Pt2Si (101)/PbTi3O7 (100) junction; r2SCAN+rVV10 (remark: this method failed a lab check: work of separation); work of separation 0.67 J m⁻²
CdCN2 (01-12)/BiOCl (001) junction; r2SCAN+rVV10; work of separation 0.30 J m⁻²; smallest cross-interface atomic separation 3.02 Å; interface dipole (ID) 0.40 eV
BP (110)/Si (110) junction; r2SCAN+rVV10; work of separation 2.81 J m⁻²; smallest cross-interface atomic separation 1.99 Å; interface dipole (ID) 0.48 eV
P63mc AlN(11-20) on Pna21 CdP2(100); r2SCAN+rVV10; work of separation 0.96 J m⁻²; smallest cross-interface atomic separation 2.35 Å; interface dipole (ID) 0.22 eV
tetragonal YSi2 (001)/Sb2Se3 (100) junction; r2SCAN+rVV10 (remark: this method failed a lab check: work of separation); work of separation 0.65 J m⁻²
TiRe (100)/PdAs2 (100) junction; r2SCAN+rVV10; work of separation 3.77 J m⁻²; smallest cross-interface atomic separation 2.40 Å; Φ(TiRe) − Φ(PdAs2) -0.42 eV
Mo2B (101)/La2Zr2O7 (110) junction; r2SCAN+rVV10 (remark: this method failed a lab check: work of separation); work of separation 1.51 J m⁻²
AlGa3N4 (010) [wurtzite (11-20)]/TaVO5 (100) junction; r2SCAN+rVV10; work of separation 0.75 J m⁻²; smallest cross-interface atomic separation 1.81 Å; interface dipole (ID) -0.76 eV